HSE06 gives Re3Se4F (space group No. 2) a calculated VBM–CBM gap of 1.84 eV. r2SCAN+U+rVV10 gives K2VO(SO4)2 (space group No. 9) a formation energy per atom of -2.01 eV atom⁻¹. r2SCAN gives Co4Ga (space group No. 166) a volume per atom of 11.4 Å^3/atom. r2SCAN+rVV10 gives ScPd2Bi (space group No. 139) a volume per atom of 18.5 Å^3/atom. r2SCAN+rVV10 gives CaMg4Te5 (space group No. 12) a G of 32 GPa and a tensile modulus of 78 GPa. r2SCAN+U+rVV10 gives Ni2Mo3Cl14 (space group No. 12) a calculated density of 3.40 g/cm³ and a formation energy ΔE_cp relative to the most competing phases of 14 meV per atom. r2SCAN+U+rVV10 predicts that Cu3Fe3Sc5CrO15 (space group No. 157) has an energy gain of the lowest magnetic state found (collinear or noncollinear) over the trial's own order of 11.3 meV per magnetic atom, an energy lowering due to spin noncollinearity with the structure frozen of 14.1 meV per magnetic atom, an E(lowest collinear) − E(noncollinear) of 11.2 meV per magnetic atom, a stabilisation energy of non-coplanar magnetic order with respect to the lowest-energy planar or collinear order of 0.0 meV per magnetic atom and a ΔE = E(FM) − E(lowest order, noncollinear included) of 201 meV per magnetic atom. r2SCAN+rVV10 gives CuPtS2 (space group No. 12) a volume per atom of 17.4 Å^3/atom.